Calculated properties

## Ca2CuGa6 [P-3m1]
DFT (r2SCAN) results
computed VBM–CBM gap: 0.00 eV

## FeNi4Ru [P-1]
DFT (r2SCAN) results
computed VBM–CBM gap: 0.00 eV

## B2Fe5Sc2W [P4/mbm]
DFT (r2SCAN) results
computed VBM–CBM gap: 0.00 eV

## Cs2RbNpO5 [Immm]
hybrid DFT (HSE06) results
computed VBM–CBM gap: 3.03 eV

## ordered Mg0.5Zn0.5Pd7 [P4/mmm]
DFT (r2SCAN) results
computed VBM–CBM gap: 0.00 eV

## CoF12Os2 [P-1]
hybrid DFT (HSE06) results
computed VBM–CBM gap: 3.26 eV

## C8H2Ni2O6 [R3m]
hybrid DFT (HSE06) results
computed VBM–CBM gap: 3.80 eV

## FeB-type titanium monosilicide [Pnma]
hybrid DFT (HSE06) results
computed VBM–CBM gap: 0.00 eV
experimental value: band gap = 0 eV (metallic, no gap)

## CoGeMgO4 [Imma]
r²SCAN+U results
computed VBM–CBM gap: 2.27 eV

## Sc6CuIn3 [P21/m]
DFT (r2SCAN) results
computed VBM–CBM gap: 0.00 eV

## ordered CuIn0.5Al0.5Te2 [I-4]
hybrid DFT (HSE06) results
computed VBM–CBM gap: 1.55 eV

## Br6Cs3InRb2 [C2/m]
hybrid DFT (HSE06) results
computed VBM–CBM gap: 3.91 eV

## La4S2SiTe [P2/m]
hybrid DFT (HSE06) results
computed VBM–CBM gap: 0.00 eV

## Br4I2MoRb2 [C2/m]
hybrid DFT (HSE06) results
computed VBM–CBM gap: 1.16 eV

## Hf2LaN3 [P-3m1]
hybrid DFT (HSE06) results
computed VBM–CBM gap: 0.00 eV

## CeLa2Rb3Te6 [C2/m]
r²SCAN+rVV10 results
computed VBM–CBM gap: 1.06 eV